DFT results

With r2SCAN, we obtain for Mg8SeTe7 [Fmm2] a directionally averaged hole effective mass (harmonic mean) of 0.766 m₀. With TASK, we obtain for CO2 [P42/mnm] (under 1.5 GPa pressure) (remark: doubtful) a directionally averaged hole effective mass (harmonic mean) of 2.798 m₀. With rVV10, we obtain for C6H3I2NO3 [P-1] a directionally averaged hole effective mass (harmonic mean) of 1.221 m₀. Calculations on CdGaAlSe3Te [P1] with r2SCAN yield a directionally averaged hole effective mass (harmonic mean) of 0.422 m₀, a VRH shear modulus G of 19.76 GPa, a Young's modulus (Voigt–Reuss–Hill average) of 50.18 GPa, a ν_H of 0.270 and a longitudinal wave velocity of the polycrystalline aggregate of 3.582 km s⁻¹. With r2SCAN, we obtain for BeZnHg4S2Se4 [Cm] a directionally averaged hole effective mass (harmonic mean) of 0.147 m₀. Calculations on La2Sn2O7 pyrochlore ([001] axis strained uniaxially by -2%) with revTPSS yield a directionally averaged hole effective mass (harmonic mean) of 0.985 m₀, a strain-induced change in total energy of 3.623 meV/atom and a uniaxial stress (tension positive) of -3.861 GPa. With LDA, we obtain for InGaN2 [P-3m1] (on the lattice of InAlN2) a directionally averaged hole effective mass (harmonic mean) of 0.604 m₀. With PBEsol, we obtain for WSO6 [Cmmm] (remark: doubtful) a directionally averaged hole effective mass (harmonic mean) of 2.497 m₀.